Simulation summary

## amorphous In-Ga-Zn-O (In:Ga:Zn = 1:3:6), O vacancy holding one H (charge 0; as H on metal; the missing O was bonded to 4 Zn; nearest metals Zn at 1.8 Å, Zn at 2.2 Å, Zn at 2.8 Å, Zn at 2.9 Å and In at 3.4 Å)
HSE06 on r²SCAN geometries results
remark: not checked against measurements; a learned potential made the glass; it may ionize in a larger cell; this form is never the stable one in HSE06
standard deviation of the whole ESR pattern from In, Ga and H hyperfine splittings: 719.4 mT
standard deviation of the whole ESR pattern from In, Ga and H hyperfine splittings (without the nucleus that adds most): 6.9 mT
participation ratio of the spin (as a share of a cell of about 150 atoms): 0.027

## RuSi [Pm-3m], Be diffusion by exchange with a vacancy, at a Si lattice site with a paired Si vacancy, rich limits bounded by the pure elements or by spontaneously forming vacancies, no competing compounds included
RPBE on r²SCAN geometries results
remark: the same calculation in r2SCAN missed its lab check; may not be converged with the cell's size; diffusion in real samples may be far faster
activation energy of diffusion with equilibrium vacancies (Ru-rich): 2.09 eV
activation energy of diffusion with equilibrium vacancies (Si-rich): 2.56 eV

## the gas-phase insertion SiH(N(CH3)2)3 + GeH2 → CH3N(CH3)Si(GeH3)(N(CH3)2)N(CH3)CH3
PBE0-D3(BJ)//ωB97X-D3(BJ) results
remark: the same calculation in ωB97M-V missed its lab check on activation energies
activation enthalpy at 298 K (from separated reactants, singlet path): -58.1 kJ/mol

## pristine Ru(0001) slab, band of the bend of CH bonded to two C and Ru (mixed with the bend of CH bonded to two C; the 2nd highest in wavenumber of 6 such; one mode per cell) at the reacting site before the step C5H5* + H* → CpH (earlier: CpH dissociates at a bond to H), cell area 1.0 nm²
r²SCAN+rVV10 results
share of the named motion in the band: 70 %

## CO* → C* + O* reaction on the mixed cobalt/silicon-terminated CoSi(100) carrying 3.4 CO nm⁻², surface cell area 1.17 nm²
harmonic transition-state theory on RPBE//rev-vdW-DF2 results
log10 of the forward rate constant in s⁻¹ (200 °C): -19.1
log10 of the forward rate constant in s⁻¹ (300 °C): -13.7
log10 of the forward rate constant in s⁻¹ (400 °C): -9.9
log10 of the reaction probability per collision from the gas (300 °C, if the layer doesn't block it): -15.0

## SiGe (F-43m) with V on 1.56% of the Ge sites (3.7×10²⁰ cm⁻³), ordered alloy, periodic array of neutral dopants, at the undoped r2SCAN lattice, no spin-orbit coupling
TASK on r²SCAN geometries results
remark: not checked against measurements
energy of the conduction valley at L relative to the band edge (undoped host): 0.541 eV
change on doping in the energy of the conduction valley at L relative to the band edge: 0.002 eV

## zinc-blende GaAs [F-43m], Mg on Ga's site next to Si on Ga's site, in its lowest form at each charge
HSE06 results
lowest principal value of the elastic dipole (positive if it expands the crystal) (charge 0): 1.0 eV
middle principal value of the elastic dipole (positive if it expands the crystal) (charge 0): 1.4 eV
highest principal value of the elastic dipole (positive if it expands the crystal) (charge 0): 1.8 eV

## InAl3P4 [P-43m], Ta(In) defect, chemically ordered alloy
DD-RSH-CAM results
distance from the Ta atom to its nearest neighbour, P (charge -1): 2.45 Å
displacement of the Ta atom from the lattice site (charge -1): 0.04 Å

## rutile SnO2 [P4_2/mnm], Cr(Sn) defect, charge +1, spin 1/2, about D2h symmetry, nucleus: Sn with 6 O at 2.05 to 2.14 Å, 3.72 Å from the atom with the most spin, mean of 4 alike
HSE06 results
remark: the ground state is unsure; the isotropic part lacks core polarization
isotropic ¹¹⁹Sn hyperfine coupling a: -59.4 MHz
axial ¹¹⁹Sn hyperfine coupling b (A∥ = a + 2b): -3.06 MHz

## product complex of the gas-phase ligand exchange ReCl5 + SiH3N(CH3)2 → Re(N(CH3)2)Cl4 + SiH3Cl, triplet electronic state
ωB97M-V//ωB97X-D3(BJ) results
remark: not checked against measurements; strong spin-orbit coupling is left out
enthalpy at 298 K relative to the separated reactants: -123.9 kJ/mol

## oxidation of the Si-Si bond in the silicon cluster model SiH(SiH3)2-SiH3 by H2O2 in aqueous solution, with 6 extra water molecules treated explicitly, 1 mol L⁻¹ etchant, oxidation via a multistep mechanism
ωB97M-V/SMD//B3LYP-D4 results
remark: this method missed its lab check
Gibbs energy of the reactant complex relative to the separated reactants (25 °C): 31.2 kJ/mol
Gibbs energy of the first transition state relative to the separated reactants (Si-O forms and 2 H transfers, 25 °C): 97.8 kJ/mol
Gibbs energy of the intermediate relative to the separated reactants (with the bond whole, 25 °C): 91.0 kJ/mol
Gibbs energy of the second transition state relative to the separated reactants (Si-O forms, Si-Si breaks, O-O breaks and H transfer, 25 °C): 122.7 kJ/mol
Gibbs energy of the product complex relative to the separated reactants (25 °C): -448.7 kJ/mol

## hexagonal La2O3, Co(La) defect, μ_tot(q = -2) = 2 μB, μ_tot(q = -3) = 1 μB
HSE06 results
remark: it has rearranged away from the named sites; a lower electronic state was found; such values missed their lab check
relaxation energy (charge -2, from the geometry of charge -3): 1.10 eV
Huang Rhys factor (charge -2, from the geometry of charge -3): 39
effective phonon energy (charge -2, along the -2/-3 configuration coordinate): 23 meV
relaxation energy (charge -3, from the geometry of charge -2): 1.02 eV
Huang Rhys factor (charge -3, from the geometry of charge -2): 33
effective phonon energy (charge -3, along the -2/-3 configuration coordinate): 25 meV

## bare GaN(10-10), ordered monolayer of the carboxylic acid C12H24O2 (R-COOH → RCOO* + H*, R = undecyl, H* on a surface anion), 4.06 molecules per nm², 2 per cell
optB88-vdW on rev-vdW-DF2 geometries results
remark: not checked against measurements
reaction energy per molecule (from the uncoated surface and the gas, negative if favourable): -4.38 eV

## tetragonal PbTiO3, Rh(Pb) defect, chemical potentials referenced to the elemental phases
rev-vdW-DF2 with HSE06 band edges results
remark: not checked against measurements
formation energy with Fermi level in mid gap: 2.58 eV
most stable charge with Fermi level in mid gap: -1 e

## CO adlayer on the Al-terminated NiAl (100) facet, surface cell area 1.0 nm²
RPBE//rev-vdW-DF2 results
remark: not checked against measurements
mean adsorption energy per adsorbate (negative if bound) (1.0 per nm²): -1.10 eV
mean adsorption energy per adsorbate (negative if bound) (3.0 per nm²): -0.98 eV
mean adsorption energy per adsorbate (negative if bound) (4.0 per nm²): -0.95 eV
mean adsorption energy per adsorbate (negative if bound) (5.0 per nm²): -0.76 eV
mean adsorption energy per adsorbate (negative if bound) (10.0 per nm²): -0.57 eV
mean adsorption energy per adsorbate (negative if bound) (12.1 per nm²): -0.45 eV

## Si2N2O [Cmc2_1], Ag diffusing interstitially, path: the lowest for long-range travel along one line, charge 0
r²SCAN results
remark: the supercell may bias an open shell's anisotropy; not checked against measurements
migration barrier at a hydrostatic volume change of -1.5%: 0.484 eV
migration barrier at a hydrostatic volume change of +1.5%: 0.458 eV
migration barrier at -2% biaxial strain in the (001) plane: 0.590 eV
migration barrier at +2% biaxial strain in the (001) plane: 0.384 eV
migration barrier at -1% strain under uniaxial stress along [100]: 0.484 eV
migration barrier at +1% strain under uniaxial stress along [100]: 0.469 eV